Simulation summary

Q: What does MACE-MPA-0+D3(BJ) (machine-learned potential) give for ZrTiSi2O8 [I-4]?
A: The formation energy referenced to the I41/a phases of ZrSiO4 and TiSiO4 is 18.50 meV atom⁻¹.